Computed values

Mg2 P1 Pd5 (Pbam, orthorhombic) | DFT (r2SCAN) | volume-specific absorption cross-section σ_abs/V of a small sphere in H₂O (400–700 nm) 18 μm²/μm³ | volume-specific absorption cross-section σ_abs/V of a small sphere in H₂O (700–1350 nm) 4.9 μm²/μm³
SrNiPdGe2 (I-4m2) | DFT (r2SCAN) | volume-specific absorption cross-section σ_abs/V of a small sphere in H₂O (400–700 nm) 21 μm²/μm³ | volume-specific absorption cross-section σ_abs/V of a small sphere in H₂O (700–1350 nm) 9.9 μm²/μm³
B1 Ba1 Ga1 Ir2 (I4mm, tetragonal) | DFT (r2SCAN) | volume-specific absorption cross-section σ_abs/V of a small sphere in H₂O (400–700 nm) 12 μm²/μm³ | volume-specific absorption cross-section σ_abs/V of a small sphere in H₂O (700–1350 nm) 4.6 μm²/μm³
Br4 O1 Os1 Tl1 (C2/m, monoclinic) | r2SCAN+rVV10 | volume-specific absorption cross-section σ_abs/V of a small sphere in H₂O (400–700 nm) 19 μm²/μm³ | volume-specific absorption cross-section σ_abs/V of a small sphere in H₂O (700–1350 nm) 11 μm²/μm³
Cu5Ag (Pmmm) | DFT (r2SCAN) | volume-specific absorption cross-section σ_abs/V of a small sphere in H₂O (400–700 nm) 29 μm²/μm³ | volume-specific absorption cross-section σ_abs/V of a small sphere in H₂O (700–1350 nm) 1.0 μm²/μm³
La1 Ni2 Y1 (Pmc2_1, orthorhombic) | DFT (r2SCAN) | volume-specific absorption cross-section σ_abs/V of a small sphere in H₂O (400–700 nm) 15 μm²/μm³ | volume-specific absorption cross-section σ_abs/V of a small sphere in H₂O (700–1350 nm) 5.1 μm²/μm³
TiPd6Al5 (Immm) | DFT (r2SCAN) | volume-specific absorption cross-section σ_abs/V of a small sphere in H₂O (400–700 nm) 25 μm²/μm³ | volume-specific absorption cross-section σ_abs/V of a small sphere in H₂O (700–1350 nm) 4.6 μm²/μm³
Cu1 Ge3 Ir4 La2 (P-4m2, tetragonal) | DFT (r2SCAN) | volume-specific absorption cross-section σ_abs/V of a small sphere in H₂O (400–700 nm) 15 μm²/μm³ | volume-specific absorption cross-section σ_abs/V of a small sphere in H₂O (700–1350 nm) 4.4 μm²/μm³
WMo7 (R-3m) | DFT (r2SCAN) | volume-specific absorption cross-section σ_abs/V of a small sphere in H₂O (400–700 nm) 8.9 μm²/μm³ | volume-specific absorption cross-section σ_abs/V of a small sphere in H₂O (700–1350 nm) 4.7 μm²/μm³
Ag1 As2 O2 Y2 Zn1 (P-4m2, tetragonal) | DFT (r2SCAN) | volume-specific absorption cross-section σ_abs/V of a small sphere in H₂O (400–700 nm) 2.7 μm²/μm³ | volume-specific absorption cross-section σ_abs/V of a small sphere in H₂O (700–1350 nm) 17 μm²/μm³
epsilon-Au3In | DFT (r2SCAN) | volume-specific absorption cross-section σ_abs/V of a small sphere in H₂O (400–700 nm) 21 μm²/μm³ | volume-specific absorption cross-section σ_abs/V of a small sphere in H₂O (700–1350 nm) 1.9 μm²/μm³
Cu7 Rh3 (C2/m, monoclinic) | DFT (r2SCAN) | volume-specific absorption cross-section σ_abs/V of a small sphere in H₂O (400–700 nm) 15 μm²/μm³ | volume-specific absorption cross-section σ_abs/V of a small sphere in H₂O (700–1350 nm) 3.5 μm²/μm³
CsCl-type LuCd (Pm-3m, cubic) | DFT (r2SCAN) | volume-specific absorption cross-section σ_abs/V of a small sphere in H₂O (400–700 nm) 19 μm²/μm³ | volume-specific absorption cross-section σ_abs/V of a small sphere in H₂O (700–1350 nm) 6.3 μm²/μm³
NbBeSi (Pnma) | DFT (r2SCAN) | volume-specific absorption cross-section σ_abs/V of a small sphere in H₂O (400–700 nm) 13 μm²/μm³ | volume-specific absorption cross-section σ_abs/V of a small sphere in H₂O (700–1350 nm) 4.5 μm²/μm³
Ba5Ag2N2 (C2/m) | r2SCAN+rVV10 | volume-specific absorption cross-section σ_abs/V of a small sphere in H₂O (400–700 nm) 27 μm²/μm³ | volume-specific absorption cross-section σ_abs/V of a small sphere in H₂O (700–1350 nm) 9.7 μm²/μm³
Ti2RuPt (P4/mmm) | DFT (r2SCAN) | volume-specific absorption cross-section σ_abs/V of a small sphere in H₂O (400–700 nm) 9.7 μm²/μm³ | volume-specific absorption cross-section σ_abs/V of a small sphere in H₂O (700–1350 nm) 5.6 μm²/μm³
AuSn2P (R-3m) | DFT (r2SCAN) | volume-specific absorption cross-section σ_abs/V of a small sphere in H₂O (400–700 nm) 9.2 μm²/μm³ | volume-specific absorption cross-section σ_abs/V of a small sphere in H₂O (700–1350 nm) 2.2 μm²/μm³
Nb1 Ni1 Pt1 Ta1 (P4mm, tetragonal) | DFT (r2SCAN) | volume-specific absorption cross-section σ_abs/V of a small sphere in H₂O (400–700 nm) 9.8 μm²/μm³ | volume-specific absorption cross-section σ_abs/V of a small sphere in H₂O (700–1350 nm) 4.2 μm²/μm³
Ti4AuSiC2 (P-6m2) | DFT (r2SCAN) | volume-specific absorption cross-section σ_abs/V of a small sphere in H₂O (400–700 nm) 15 μm²/μm³ | volume-specific absorption cross-section σ_abs/V of a small sphere in H₂O (700–1350 nm) 5.1 μm²/μm³
Cl1 Zr1 (R-3m, rhombohedral) | r2SCAN+rVV10 | volume-specific absorption cross-section σ_abs/V of a small sphere in H₂O (400–700 nm) 11 μm²/μm³ | volume-specific absorption cross-section σ_abs/V of a small sphere in H₂O (700–1350 nm) 4.2 μm²/μm³
As1 Cu3 S2 Se2 (C2, monoclinic) | DFT (r2SCAN) | volume-specific absorption cross-section σ_abs/V of a small sphere in H₂O (400–700 nm) 11 μm²/μm³ | volume-specific absorption cross-section σ_abs/V of a small sphere in H₂O (700–1350 nm) 7.6 μm²/μm³
Ba3 Na1 O9 Os2 (P6_3/mmc, hexagonal) | DFT (r2SCAN) | volume-specific absorption cross-section σ_abs/V of a small sphere in H₂O (400–700 nm) 8.5 μm²/μm³ | volume-specific absorption cross-section σ_abs/V of a small sphere in H₂O (700–1350 nm) 3.1 μm²/μm³
Ca5 La1 Pd6 (Cmmm, orthorhombic) | DFT (r2SCAN) | volume-specific absorption cross-section σ_abs/V of a small sphere in H₂O (400–700 nm) 32 μm²/μm³ | volume-specific absorption cross-section σ_abs/V of a small sphere in H₂O (700–1350 nm) 4.8 μm²/μm³
La2Mg3Pd2 (C2/m) | DFT (r2SCAN) | volume-specific absorption cross-section σ_abs/V of a small sphere in H₂O (400–700 nm) 24 μm²/μm³ | volume-specific absorption cross-section σ_abs/V of a small sphere in H₂O (700–1350 nm) 4.7 μm²/μm³